DFT results

We ran vdW-DF-cx on MoW3S8 (space group Imm2, #44) (-2% uniaxial strain along [100]) and found that its hole effective mass (harmonic mean over directions) is 0.687 m0.

We ran GGA-PBEsol on MoCaSr2O6 (space group Fm-3m, #225) (at 8 GPa) and found that its cell length a is 8.072 Å, its volumetric mass density is 5.142 g/cm^3, its mean distance to the closest neighbouring atom is 2.106 Å, its minimum first-shell distance around O is 1.886 Å, its distance from O to its farthest first-shell neighbor is 1.886 Å and its relative change in volume ΔV/V0 is -5.405 %.